Calculated properties

Within PBEsol on r²SCAN+rVV10 geometries, a free-standing (010) slab of polar orthorhombic (Pca21) ZrO2 with 6 cation layers (spontaneous polarization along c, 2×1 cell, bare surfaces, 1 Zr replaced by Si per 54 Å² cell, dopants in the outermost cation plane) (remark: the same calculation in r2SCAN+rVV10 missed its lab check) is found to have a segregation energy from the film's middle (negative if favorable) of -0.819 eV per Si. Within one-shot HSE06 on r²SCAN+rVV10 orbitals and geometries, a free-standing rutile (P42/mnm) TiO2(110) slab with 6 cation layers (2×1 cell, bare, 1 Si_Ti per 38 Å² cell, dopants in the second cation layer) (remark: the same calculation in r2SCAN+rVV10 missed its lab check) is found to have a segregation energy from the film's middle (negative if favorable) of -0.061 eV per Si.